Crystal; Case; Theory; Remark; Result
CH3C(CH)CH3 adsorbed on Si-terminated hexagonal MoSi2(10-11); -; optB88-vdW//rev-vdW-DF2; the same calculation in rev-vdW-DF2 missed its lab check; E_f (vs. CH4(g), H2(g)) 2.59 eV
adsorbed cyclo-C(CHC)CHCHCHCH on the (111) surface of rhodium; -; r2SCAN+rVV10//rev-vdW-DF2; "the same calculation in rev-vdW-DF2 missed its lab check; the slab's lower magnetic state isn't used"; E_f (vs. CH4(g), H2(g)) 6.73 eV
lone aluminum atom adsorbed on the (100) plane of its own fcc crystal (Al); ideal unreconstructed surface, larger cell, N_sites = 175; r2SCAN meta-GGA; not checked against measurements; formation energy relative to the bulk 0.53 eV
atomic H adsorbed on Mo(110) precovered with 23.2 B per nm²; 1.12 nm² cell; optB88-vdW//rev-vdW-DF2; the same calculation in rev-vdW-DF2 missed its lab check on clean surfaces; "formation energy E_f with respect to gaseous H2 -0.66 eV; E_ads − E_ads(clean surface), positive if weaker 0.01 eV"
F_O in amorphous Ga-Zn oxide (Ga:Zn = 2:1); in place of an O atom that was bonded to Ga at 1.85 and 1.92 Å and Zn at 2.20 and 2.24 Å, Fermi level at the bottom of the conduction band, with 1/2 F2 and 1/2 O2 as references; r2SCAN meta-GGA; "a learned potential made the glass; not checked against measurements; one site in one model; may include the glass's own relaxation; includes a lasting rearrangement of the glass"; defect formation energy, q = -1 1.38 eV
SiCl2SiCl3 adsorbed on Si-terminated TiSi2(111) (Strukturbericht C54); -; RPBE//rev-vdW-DF2; the same calculation in rev-vdW-DF2 missed its lab check; formation energy referenced to gas-phase HCl, SiH4 and H2 -3.28 eV
Ta(CH3)2Cl2 adsorbate on an ε-TaN(10-11) slab with N termination; -; RPBE//rev-vdW-DF2; "the same calculation in rev-vdW-DF2 missed its lab check; some starts fell apart, so it may be short-lived"; ΔE_f [Ta(s), CH4(g), HCl(g), H2(g) reference] -1.55 eV
CH3NCH adsorbate on the Si/Ti-terminated Ti5Si3(0001) facet; -; r2SCAN+rVV10//rev-vdW-DF2; "the same calculation in rev-vdW-DF2 missed its lab check; run without spin, with rev-vdW-DF2's change with spin added; the program warned about an electronic state"; formation energy referenced to gas-phase CH4, NH3 and H2 0.26 eV
O-site F dopant in amorphous InGaZnO (In/Ga/Zn = 3/1/2); O site originally coordinated by three In at 2.07, 2.13 and 2.15 Å, Fermi level at the CBM, relative to ½F2 and ½O2; HSE06 (relaxed in HSE06); "a learned potential made the glass; not checked against measurements; one site in one model"; defect formation energy, q = +1 -1.72 eV
CHC(O)CH2O/Cu(111) adsorption system; -; r2SCAN+rVV10//rev-vdW-DF2; the same calculation in rev-vdW-DF2 missed its lab check; formation energy referenced to gas-phase CH4, H2O and H2 5.02 eV
Co(NO)/Co(0001) adsorption system; -; RPBE//rev-vdW-DF2; "the same calculation in rev-vdW-DF2 missed its lab check; a ligand is bound by another atom than usual"; ΔE_f [Co(s), NH3(g), H2O(g), H2(g) reference] 3.34 eV
CH2CHO/Ru(0001) adsorption system; -; r2SCAN+rVV10//rev-vdW-DF2; the same calculation in rev-vdW-DF2 missed its lab check; formation energy referenced to gas-phase CH4, H2O and H2 1.53 eV
one added water molecule (whole or as two hydroxyls) in amorphous In-Zn oxide (In:Zn = 2:1); at a site beside a void where it rests at charge 0 as two hydroxyls, with O bonded to Zn at 2.00 Å, In at 2.17 Å, In at 2.56 Å, and O bonded to Zn at 1.93 Å, Zn at 1.98 Å, In at 2.55 Å, Fermi level at the conduction band minimum, against water vapour; r2SCAN meta-GGA; "a learned potential made the glass; not checked against measurements, and a related check on crystals missed; without dispersion; one site in one model"; defect formation energy, q = 0 -1.42 eV
star-C4 adsorbed on Al/Co-terminated CoAl(110); star-C4: three bare carbon atoms around a fourth; optB88-vdW//rev-vdW-DF2; "the same calculation in rev-vdW-DF2 missed its lab check; the program warned about an electronic state"; E_f (vs. CH4(g), H2(g)) 7.99 eV
SiF2I adsorbed on Si-terminated PtSi(011) (axes b < a < c); -; optB88-vdW//rev-vdW-DF2; the same calculation in rev-vdW-DF2 missed its lab check; formation energy relative to HF(g), SiH4(g), HI(g) and H2(g) -4.33 eV
SiI2N(CH3)2 adsorbate on Mo3Si(110), Si-terminated; -; r2SCAN+rVV10//rev-vdW-DF2; "the same calculation in rev-vdW-DF2 missed its lab check; some starts fell apart, so it may be short-lived"; formation energy referenced to gas-phase CH4, NH3, SiH4, HI and H2 -2.02 eV
AlI2 adsorbate on the Al/Ir-terminated IrAl(110) facet; -; RPBE//rev-vdW-DF2; "the same calculation in rev-vdW-DF2 missed its lab check; some starts fell apart, so it may be short-lived"; formation energy with Al(s), HI(g) and H2(g) as reference states -3.41 eV
a-In-Ga-O (In:Ga = 1:5) containing an O_i defect; site that forms a peroxide in charge state 0, with O–Ga bond lengths of 1.99 and 2.07 Å for one O and 1.88 and 2.34 Å for the other, E_F at the CBM, referenced to ½O2; DD-PBE0; "a learned potential made the glass; not checked against measurements, and a related check on crystals missed; a single hole may be bound too weakly; one site in one model; a lower form of another sort isn't counted"; defect formation energy, q = -1 -1.15 eV
cyclo[CCHCHCHCHCH] adsorbed on Mo/N-terminated β-Mo2N(001); -; r2SCAN+rVV10//rev-vdW-DF2; the same calculation in rev-vdW-DF2 missed its lab check; E_f (vs. CH4(g), H2(g)) 5.47 eV
interstitial O2 in a-InGaZnO with In:Ga:Zn = 1:3:2; void-adjacent site where it sits as triplet O2 in charge state 0, neither O bonded to a metal, E_F at the CBM, relative to O2 gas; DD-PBE0; "a learned potential made the glass; not checked against measurements, and a related check on crystals missed; without dispersion; one site in one model"; "defect formation energy, q = 0 0.86 eV; defect formation energy, q = -1 -0.30 eV; defect formation energy, q = -2 -1.53 eV"
Ta(CO) adsorbate on TaSi2(10-12), Si-terminated; -; rev-vdW-DF2; "this method missed its lab check; the surface itself rearranges"; ΔE_f [Ta(s), CH4(g), H2O(g), H2(g) reference] 1.28 eV
O-site N dopant in amorphous InGaZnO (In/Ga/Zn = 2/1/3); O site with bonds to Zn (1.85, 2.10 Å) and In (2.15 Å) before defect formation, ε_F at the CBM, μ = ½E(N2) and ½E(O2); DD-PBE0; "a learned potential made the glass; not checked against measurements, and a related check on crystals missed; a single hole may be bound too weakly; one site in one model"; defect formation energy, q = 0 4.60 eV
CH3CH(CH3)NC(CH3)NC(CH2)CH3 adsorbed on Ni-terminated δ-Ni2Si(100) (axes b < a < c); -; optB88-vdW//rev-vdW-DF2; the same calculation in rev-vdW-DF2 missed its lab check; formation energy referenced to gas-phase CH4, NH3 and H2 5.52 eV
+2 charged peroxide defect (self-trapped holes) in amorphous indium gallium zinc oxide (In:Ga:Zn = 2:1:1); localized within a few Å of an O site at the valence band maximum, originally coordinated by one Ga (1.84 Å) and two Zn (1.87, 1.89 Å), Fermi level at the CBM, referenced to the defect-free film; DD-PBE0; "a learned potential made the glass; not checked against measurements, and a related check on crystals missed; one site in one model"; defect formation energy, q = +2 3.30 eV